According to r2SCAN on HSE06 geometries, the S–Y complex (S_O–Y_Hf) in monoclinic HfO2 (charge 0, spin 1/2, on the O site with 3 Hf at a mean 2.08 Å, about C1 symmetry, nucleus: S with 2 O at 2.35 to 2.56 Å, 3 Hf at 2.44 to 2.76 Å and 1 Y at 2.90 Å, part of the defect and with the most spin) (remark: this charge is never the stable one; the isotropic part lacks core polarization) has an isotropic component of the sulfur-33 hyperfine interaction of 52.1 MHz and a ³³S axial hyperfine coupling constant b (where A∥ = a + 2b) of 57.3 MHz. According to HSE06, S on N's site next to a vacancy of N in wurtzite AlN in P63mc (charge -1, spin 1/2, about C1 symmetry, nucleus: S with 4 Al at 2.21 to 2.33 Å, part of the defect, 3.46 Å from the atom with the most spin) (remark: the isotropic part lacks core polarization) has an isotropic component of the sulfur-33 hyperfine interaction of 2.80 MHz and a ³³S axial hyperfine coupling constant b (where A∥ = a + 2b) of 0.16 MHz.